crystal & system & method & remark & optical effective mass along c (undoped host with as many electrons in rigid bands) [m_e] & optical effective mass perpendicular to c (undoped host with as many electrons in rigid bands) [m_e] \\
\hline
SnO2 (P42/mnm) with Mo on 6.25% of the Sn sites (1.7×10²¹ cm⁻³) & periodic array of neutral dopants, at the undoped r2SCAN lattice, no spin-orbit coupling & r2SCAN & the same calculation in HSE06 missed its lab check; dopant states pin the Fermi level, so the carrier count is an estimate & 0.221 & 0.262 \\